Simulation summary

Calculations on a (101) slab of Mg4AgGa5 (P4/mmm) (6.0 Å thick layer) with BEEF-vdW (remark: doubtful: it includes the strain energy of another functional's geometry) yield a surface energy σ of 0.67 J/m^2.